Compound  Symmetry  Functional  Remark  Alloy formation enthalpy from the R-3m parent compounds La<sub>2</sub>Rh<sub>3</sub>Hg and La<sub>2</sub>Ir<sub>3</sub>Hg [meV atom⁻¹]
La2Ir2RhHg  C2/m  OFR2  doubtful: it includes the strain energy of another functional's geometry  -3.503